We ran r2SCAN+D3(BJ) on AgGeS2Se (space group C2/m) (+3% biaxial strain in the (001) plane) and found that its volume is 23.6 Å³/atom.